* clean monoclinic HfO₂(001), ordered monolayer of the phosphonic acid C2H7O3P (R-PO(OH)2 → RPO3H* + H*, R = ethyl, H* on a surface anion), 3.79 molecules/nm², 1 per cell: r2SCAN+rVV10 on rev-vdW-DF2 geometries (remark: not checked against measurements) reaction energy per molecule (from the uncoated surface and the gas, negative if favourable) -3.90 eV
* clean Cu(111) single-crystal surface, ordered monolayer of the sulfonic acid C6H6O3S (R-SO3H → RSO3* + ½ H2, R = phenyl), 4.55 molecules/nm², 2 per cell: BEEF-vdW on rev-vdW-DF2 geometries (remark: not checked against measurements) reaction energy per molecule (from the uncoated surface and the gas, negative if favourable) -0.84 eV, work function of the uncoated surface 4.99 eV